First-principles data

compound  space group  case  theory  remark  result
tantalum disilicide  P6<sub>2</sub>22  diffusion of interstitial phosphorus, phosphorus kicking out lattice Si, top saddle of the [001] diffusion path, P next to 4 Si and 5 Ta, host Si pushed off their sites  r2SCAN  -  shortest P-Si interatomic distance 2.26 Å; shortest P-Ta interatomic distance 2.53 Å; d(P–V_Si) with the vacancy at the nearest ideal Si site 0.29 Å
the reaction Si3H8* → SiH3SiH2SiH2* + H* on Si-terminated PtSi(011) (axes b < a < c) precovered with 3.8 CH3 per nm²  -  1.58 nm² cell  optB88-vdW//rev-vdW-DF2  the same calculation in rev-vdW-DF2 missed its lab check on clean surfaces' barriers; any barrier to entering the layer is left out  E<sub>a</sub>,app (from the gas-phase reactant) -0.19 eV
α-cristobalite SiO2(101) with 4.9 single silanols per nm²  -  band of the Si-O stretch of OH bonded to Si (mixed with the bend of OH bonded to Si; motion of the slab's own bonds; the lower in wavenumber of 2 such; 3 modes per cell) at the reacting site before the step O-HfCl3* + glycol → O-HfCl2(OCH2CH2OH)* + HCl (earlier: HfCl4 binds at O-H and loses Cl as HCl), 1.6 nm² cell  rev-vdW-DF2  not checked against measurements  out-of-plane IR intensity per cell 190 km/mol
θ-Al2O3  C2/m  vacancy of Al next to interstitial H, charge -1, spin 1/2, on the Al site with 4 O at a mean 1.77 Å, about Cs symmetry, nucleus: Al with 4 O at 1.75 to 1.80 Å, 3.13 Å from the atom with the most spin, mean of 2 alike  r2SCAN on HSE06 geometries  the isotropic part lacks core polarization  ²⁷Al isotropic hyperfine coupling constant -1.16 MHz; axial part b of the aluminum-27 hyperfine interaction (A∥ = A<sub>iso</sub> + 2b) 0.56 MHz
the product complex of the gas-phase protolysis TiH2Cl2 + H2 → TiH3Cl + HCl  -  singlet  ωB97M-V//ωB97X-D3(BJ)  not checked against measurements  H − H(separated reactants) at 298 K 166.0 kJ/mol
rocksalt magnesia  -  nitrogen at the oxygen position adjacent to aluminum at the magnesium position (N<sub>O</sub>–Al<sub>Mg</sub>), charge +1, spin 1/2, about C2v symmetry, nucleus: Al with 5 O at 1.95 to 1.99 Å and 1 N at 1.98 Å, part of the defect, 1.98 Å from the atom with the most spin  PBEsol on HSE06 geometries  the isotropic part lacks core polarization  ²⁷Al isotropic hyperfine coupling constant -24.2 MHz; axial part b of the aluminum-27 hyperfine interaction (A∥ = A<sub>iso</sub> + 2b) 0.58 MHz
one Cd atom on suspended single-layer 1T-PtS<sub>2</sub> with a closest-spaced pair of V_S, one per face  -  -  HSE06+rVV10 on r2SCAN+rVV10 geometries  not checked against measurements; the empty opening is metastable; assumes that the spin changes freely  barrier to cross the sheet from its landing position 1.49 eV; through-plane migration barrier across the sheet from the deepest site 1.48 eV
amorphous InGaZnO4 with 6.9 OH per nm²  -  band of the torsion of OH bonded to Ga (one mode per cell) at the reacting site before the step O-H* + O-AlMe2* → (O)2AlMe* + CH4 (earlier: AlMe3 monomer binds at O-H and loses Me as CH4), 1.2 nm² cell  r2SCAN+rVV10  not checked against measurements; one small patch, and a learned potential made the glass; noisy force constants  out-of-plane IR intensity per cell 18 km/mol
trinickel aluminide  Pm-3m  randomly located nickel vacancy defects (V_Ni), defect site fraction 5.8/100 overall, 8% on Ni sites, spin-polarized with FM initial guess  PBEsol  -  typical Al–Al nearest-neighbor distance 3.41 Å; typical interatomic distance from aluminum to the closest nickel atom 2.44 Å; typical Ni–Ni nearest-neighbor distance 2.45 Å
amorphous indium gallium zinc oxide with an atomic ratio of In:Ga:Zn = 5:1:3  -  O atom (neighbours Zn at 1.92 Å (which has 4 O), Zn at 2.06 Å (4 O), In at 2.13 Å (5 O), In at 2.37 Å (6 O); 2.03 Å from the defect) at an O vacancy (charge +2; the missing O was bonded to 1 In and 3 Zn; nearest metals Zn at 2.2 Å, In at 2.2 Å, Zn at 2.3 Å, Zn at 2.3 Å and In at 2.8 Å)  HSE06 on r2SCAN geometries  such values missed their lab check; a learned potential made the glass  C_Q (e²qQ/h) of ¹⁷O 2.21 MHz; asymmetry parameter η of the electric field gradient tensor 0.19
HBr-adsorbed bixbyite Y<sub>2</sub>O<sub>3</sub>(111) (3.1 HBr/nm², initially bare)  -  removal of one surface atom as H2O(g), 1.94 nm² supercell  RPBE//r2SCAN+rVV10  not checked against measurements; a rebuilt layer, which a real surface needn't reach; an upper bound  E<sub>rem</sub>, lowest value among the sites found, any ligands sourced from the surface 1.05 eV
Cu substituting for Ru at the coincidence interface of RuAl(110) with Ta-terminated WC-type TaN(0001)  -  substituting on the most open Ru site, one solute atom per 1.51 nm², matched at 6:10 surface cells, rotated by 24.7°, TaN strained by 1.6% and -0.5%  r2SCAN  not checked against measurements; an idealized interface, with no sites tried inside the TaN  segregation energy relative to a substitutional site in bulk RuAl (negative = favorable segregation) 0.83 eV
cubic diamond (carbon)  -  hydrogen at an interstitial site adjacent to a substitutional beryllium impurity (H<sub>i</sub>–Be<sub>C</sub>), charge 0, spin 1/2, about Cs symmetry, nucleus: C with 1 H at 1.10 Å, 3 C at 1.52 to 1.54 Å and 1 Be at 1.87 Å, 2.75 Å from the atom with the most spin  HSE06  probably depends on the cell's size  carbon-13 contact hyperfine coupling 6.26 MHz; ¹³C anisotropic hyperfine parameter b (A∥ = a + 2b) 6.46 MHz; atomic spin population (Voronoi partitioning) 0.038 electrons; N<sub>s</sub>↑ − N<sub>s</sub>↓ in the atom's PAW sphere 0.002 electrons; site-projected net spin of p character (PAW sphere) 0.032 electrons
baddeleyite (zirconium dioxide)  -  niobium at the zirconium position adjacent to lanthanum at the zirconium position (Nb<sub>Zr</sub>–La<sub>Zr</sub>), minimum-energy configuration at every charge state  HSE06  the pair may not be bound; the supercell may bias an open shell's anisotropy; not checked against measurements  lowest principal elastic dipole moment at charge -2 and E<sub>F</sub> = E<sub>v</sub> (positive sign: defect expands the lattice) 12.2 eV; intermediate principal value of the elastic dipole tensor (positive = expansive) for charge state -2, Fermi level at the VBM 18.7 eV; largest principal value of the elastic dipole tensor in charge state -2 with the Fermi level at the VBM (positive for lattice expansion) 26.4 eV
tantalum diboride  P6/mmm  additional atom of nickel, kick-out configuration on an B site  r2SCAN  -  local magnetic moment on Ni 0 Bohr magnetons; V<sub>rel</sub> 17.3 Å³; shortest Ni-B interatomic distance 1.92 Å
vitreous Al<sub>2</sub>SiO<sub>5</sub>  -  reaction Si-O + HCl → Si-Cl + H-O of one molecule with one Si-O bond, for one representative 1.63 Å Si–O bond, attacked Si coordinated by 4 O, leaving O by 2 Si, Si–O–Si angle 137°  PBE0-D3(BJ) on r2SCAN+rVV10 geometries  barely checked against measurements; a learned potential made the glass; other bonds change too; probably about 0.2 eV too low, to judge by coupled cluster on molecules; the search is unsure in glasses with a metal  energy barrier relative to the most stable pre-reaction complex at the bond 1.49 eV
a bilayer of WSSe (S-W-Se from the bottom) on WSSe (Se-W-S from the bottom) midway between AbA BcB and AbA CaC stacking  -  at -2% biaxial strain, sites lettered from the bottom, anions in capitals  LDA  not checked against measurements  energy relative to AbA BcB stacking 17.87 meV per unit cell; van der Waals gap (distance between facing atomic planes) 3.064 Å
EtSH adsorbed on Ge(110), with one H on each top Ge atom  -  non-dissociative adsorption, θ = 0.74 nm⁻²  RPBE-D3//r2SCAN+rVV10  not checked against measurements  adsorption energy, defined as E(adsorbate/surface) − E(surface) − E(free adsorbate) -0.30 eV
dimolybdenum carbide  Pbcn  germanium at the molybdenum position (Ge<sub>Mo</sub>), element-rich limits at μ<sub>i</sub> = μ<sub>i</sub>(pure element) or where a vacancy formation energy reaches zero, other compounds neglected  PBEsol on r2SCAN geometries  not checked against measurements  solution energy of Ge under Mo-rich conditions, relative to bulk Ge 2.75 eV; solution energy of Ge under C-rich conditions, relative to bulk Ge 2.45 eV
a shorted capacitor of polar (Pca21) HfO2 (001) between Zr-ended ZrB2(0001) electrodes  -  8 cation planes thick, AlB2-type ZrB2 strained to fit the film, abrupt single-domain model, polarization counted from cubic fluorite, at the interface that the polarization points toward  r2SCAN+rVV10  not checked against measurements; the film reconstructed here  film–electrode spacing, measured from the outermost cations to the first electrode plane 2.83 Å; out-of-plane buckling of the electrode's atomic layer adjacent to the film 0.17 Å; Bader charge per unit area of the electrode half nearer the interface 5.83 e/nm²; average atoms-in-molecules (AIM) charge q(O) of the film's outermost oxygen -1.38 e; greatest out-of-plane protrusion of the film's O atoms past its interfacial cation layer 1.55 Å
bare β-Ga2O3(010)  -  etch step *OH + *OH → *O + H2O(g) (H2O forming from OH and a neighbouring OH; once the site has reacted with 2 HCl), 1.37 nm² cell  r2SCAN+rVV10  the initial surface may have a lower form; the surface is metastable, as it has a lower form  computed energy gap E<sub>g</sub> of the thin slab with its surface states prior to the reaction 1.86 eV
hafnium disilicide  Cmcm  isolated [001] nanowire with a diameter of 0.58 nm, made, wire stoichiometry Hf<sub>2</sub>Si<sub>4</sub>, 6 atoms in the 1D unit cell  r2SCAN  its moments are unsure; another spin state competes  DOS at E<sub>F</sub> 0.247 states/(eV atom)
the product complex of the gas-phase ligand exchange HfH(CH3O)3 + SiH4 → HfH2(CH3O)2 + SiH3OCH3  -  singlet  ωB97X-D3(BJ)  -  r_Hf–O (bond cleaved in the reaction) 2.21 Å; bond order (Mayer) of the Hf–O bond broken on going from reactants to products 0.35; r_Si–H (bond cleaved in the reaction) 1.93 Å; bond order (Mayer) of the Si–H bond broken on going from reactants to products 0.33; r_Hf–H (bond formed during the reaction) 1.94 Å; Mayer bond order of the new Hf–H bond made by the reaction 0.61
monoclinic hafnia  P2<sub>1</sub>/c  zirconium at the hafnium position adjacent to tungsten at the hafnium position (Zr<sub>Hf</sub>–W<sub>Hf</sub>), charge 0, spin 1, about C1 symmetry, nucleus: Hf with 7 O at 2.04 to 2.25 Å, 3.41 Å from the atom with the most spin  r2SCAN on HSE06 geometries  -  atomic spin population (Voronoi partitioning) 0.006 electrons